Simulation summary

When the copper(II) hydroxyfluoride (010) surface [No. 14] (CuF-terminated, with OH beneath) is calculated with r²SCAN+rVV10, the theoretical gap at face is 1.13 eV.